First-principles data

[r2SCAN+rVV10] H-terminated Si0.5Ge0.5(100)-(2×1) (one H per dimer atom) after adsorption of 13.1 O atoms/nm², 1.23 nm² cell (remark: a rebuilt layer, which a real surface needn't reach; from a provisional projection; one random arrangement of the alloy): mean O–Si pair ICOHP for added O located more than 0.6 Å below the topmost of its 2 bonded Si = -8.56 eV, average O-Si bond order (ICOBI) for added O bonded to 2 Si (at least one of them more than 0.6 Å above the O) = 0.75
[r2SCAN+rVV10] 4H-SiC(0001), with one H on each top Si atom, after adsorbing 2.0 O per nm², 0.98 nm² cell (remark: a rebuilt layer, which a real surface needn't reach; from a provisional projection; on the hexagonally stacked one of this polytype's two terraces): mean O-Si ICOHP (added O bonded to 1 H and 1 Si) = -8.78 eV, mean O-Si bond order ICOBI (added O bonded to 1 H and 1 Si) = 0.78, mean O-H ICOHP (added O bonded to 1 H and 1 Si) = -9.25 eV, mean O-H bond order ICOBI (added O bonded to 1 H and 1 Si) = 0.79
[r2SCAN+rVV10] rearranged form of bare β-Si3N4(0001), after replacing 2 N by 3 O at 4.0 places per nm², 1.50 nm² cell (remark: a rebuilt layer, which a real surface needn't reach; from a provisional projection): mean ICOHP per O–Si bond, added O with 2 Si neighbours = -8.69 eV, mean ICOBI per O–Si bond, added O with 2 Si neighbours = 0.76